| Crystal | Space group | Functional | Electronic permittivity | Ionic permittivity | Refractive index | Birefringence | Reflectance below the gap | Electronic polarisability [Å³ per formula unit] |
|---|---|---|---|---|---|---|---|---|
| CuMoO4 | Cmcm | r2SCAN and HSE06 | 3.92 | 3.21 | 1.98 | 0.145 | 0.108 | 9.01 |